DFT results

Formula	System	Theory	Remark	Initial-state O 1s binding energy relative to the average for oxygen in the defect-free film [eV]	Change in the atom's initial-state O 1s binding energy on introducing the defect [eV]
a-InGaZnO4	O atom (bonded to 2 In and 1 Ga; 3.82 Å from the defect) at interstitial H (charge -1; as H on metal; nearest metals Zn at 1.6 Å, Zn at 1.7 Å, Ga at 2.5 Å, Ga at 2.8 Å and In at 3.5 Å)	r2SCAN	not checked against measurements; a learned potential made the glass; usually not the lowest form at this charge; includes a lasting rearrangement of the glass; without the cell's charged background, about 0.2 eV higher per unit of positive charge; with the core hole its sign may differ	-0.56	-0.17